r2SCAN predicts that an In atom (bonded to 6 O; 3.42 Å from the defect) at an O vacancy holding two H (charge 0; as two H on metals; the missing O was bonded to 2 In and 1 Zn; nearest metals In at 2.0 Å, In at 2.4 Å, Zn at 3.2 Å, Ga at 3.3 Å and Ga at 3.6 Å) in amorphous InGaZnO4 (remark: such values missed their lab check, which had only other elements; a learned potential made the glass; the sign means little, as η is near 1) has a quadrupole coupling C_Q of ¹¹⁵In of -250 MHz and a field-gradient asymmetry η of 0.98.